According to MACE-MPA-0 (machine-learned potential), PdNiGeSi [Pm, monoclinic] has a lowest zone-centre optic mode frequency (negative when imaginary) of 98.29 1/cm. According to PET-OMat-S (machine-learned potential), anti-Ruddlesden-Popper Ca4Sb2O (-3% equibiaxial strain in (001)) has a lowest zone-centre optic mode frequency (negative when imaginary) of -54.84 1/cm. At the PBEsol level, NiSi2 [Fm-3m, cubic] (uniaxial strain ε = -1% along [110]) shows a lowest zone-centre optic mode frequency (negative when imaginary) of 307.9 1/cm. According to PBEsol, HfMoO5 [C2/m, monoclinic] (uniaxial strain ε = -2.4% along [100]) has a lowest zone-centre optic mode frequency (negative when imaginary) of 35.21 1/cm. According to LDA, CuSnO2 [P4mm, tetragonal] (remark: doubtful: it relaxed to a cell whose proportions differ from the given one's by over 8%) has a lowest zone-centre optic mode frequency (negative when imaginary) of 158.1 1/cm. At the PET-OMat-S+D3(BJ) (machine-learned potential) level, InSb3Se2Te4 [Pm] shows a lowest zone-centre optic mode frequency (negative when imaginary) of 48.84 1/cm. At the PBE level, TiAlC2 [P4/mmm, tetragonal] shows a lowest zone-centre optic mode frequency (negative when imaginary) of 217.0 1/cm. At the PET-OMAD-S (machine-learned potential) level, SiC [Amm2, orthorhombic] shows a lowest zone-centre optic mode frequency (negative when imaginary) of 186.0 1/cm. At the PET-OMAD-S (machine-learned potential) level, Cu2ZnTiS4 [I-42m, tetragonal] shows a lowest zone-centre optic mode frequency (negative when imaginary) of 68.71 1/cm. According to LDA, PbSiGe2 [Pmm2, orthorhombic] has a lowest zone-centre optic mode frequency (negative when imaginary) of 58.85 1/cm. At the PBEsol level, TiO2 [P3221, trigonal] shows a lowest zone-centre optic mode frequency (negative when imaginary) of 11.65 1/cm, a mean clamped-ion dielectric constant of 3.664, a direction-averaged n(0) of 1.914 and a birefringence Δn (n_e − n_o) of 0.036. Measurements on TiO2 (phase not stated) find a refractive index of 2.7 (in the visible). Measurements on TiO2 (rutile, P42/mnm) find an electronic permittivity of 7.33 (low temperature) and a size of the birefringence of 0.287 (at 589 nm). At the PW91 level, AlB2-type HfB2 [P6/mmm, hexagonal] (+0.8% equibiaxial strain in (0001)) shows a lowest zone-centre optic mode frequency (negative when imaginary) of 430.0 1/cm. According to SevenNet-l3i5 (machine-learned potential), EuRhPdAl9 [P-6m2] has a lowest zone-centre optic mode frequency (negative when imaginary) of 22.94 1/cm. According to PBEsol, TiSiO4 [I-4, tetragonal] has a lowest zone-centre optic mode frequency (negative when imaginary) of 20.27 1/cm, a mean clamped-ion dielectric constant of 2.598, a direction-averaged n(0) of 1.612 and a birefringence Δn (n_e − n_o) of 0.000. At the LDA level, Tl2TeCl6 [Fm-3m, cubic] ([001] axis strained by +2%, remaining dimensions unchanged) shows a lowest zone-centre optic mode frequency (negative when imaginary) of -50.45 1/cm. According to PET-OMat-S (machine-learned potential), In2NAs [R3m, rhombohedral] has a lowest zone-centre optic mode frequency (negative when imaginary) of 53.37 1/cm.